cubic HfURa2O6 (No. 225) / r2SCAN+U / absolute local spin moment on U including SOC 1.56 μB
rhombohedral Ti4NpS8 (No. 166) / DFT (r2SCAN) / absolute local spin moment on Np including SOC 3.35 μB
FeVTe2 (P21/c) / r2SCAN+rVV10 / absolute local spin moment on Fe including SOC 2.89 μB / absolute local spin moment on V including SOC 2.04 μB
Rb2NpIr3O12 (R-3m) / DFT (r2SCAN) / absolute local spin moment on Np including SOC 0.93 μB / absolute local spin moment on Ir including SOC 0.32 μB / total spin magnetic moment with spin-orbit coupling 0.23 μB per formula unit
monoclinic U2CdTl2Se6 (No. 12) / r2SCAN+rVV10 / absolute local spin moment on U including SOC 1.88 μB
YCoSn2 (Cmcm) / DFT (r2SCAN) / absolute local spin moment on Co including SOC 0.91 μB
monoclinic LiPtS2O8 (No. 12) / DFT (r2SCAN) / absolute local spin moment on Pt including SOC 0.53 μB
Pt2ScO6 (P-31m) / DFT (r2SCAN) / absolute local spin moment on Pt including SOC 0.11 μB / total spin magnetic moment with spin-orbit coupling 0.73 μB per formula unit